Ti$_{4}$Au$_{2}$HgN$_{3}$ (space group R$\bar{3}$m, #166) | r²SCAN | shear modulus μ: 54.1 GPa | Young's modulus E: 146 GPa
half-Heusler SnAuLu | r²SCAN+rVV10 | shear modulus μ: 51 GPa | Young's modulus E: 132 GPa
VZrP (space group Pnma, #62) | r²SCAN | shear modulus μ: 115 GPa | Young's modulus E: 286 GPa
AlCuV (space group P6$_{3}$/mmc, #194) | r²SCAN | shear modulus μ: 79 GPa | Young's modulus E: 196 GPa
ReBaO$_{4}$Cl (space group Pmn2$_{1}$, #31) | r²SCAN+rVV10 | shear modulus μ: 20 GPa | Young's modulus E: 53 GPa
AlB2-type lutetium diboride | GGA-PBE | shear modulus μ: 176 GPa | Young's modulus E: 397 GPa
YOsIrB₂ (space group Fdd2) | r²SCAN | shear modulus μ: 56 GPa | Young's modulus E: 155 GPa
Ta$_{3}$B$_{8}$ (space group Cmmm, #65) | r²SCAN | shear modulus μ: 244 GPa | Young's modulus E: 566 GPa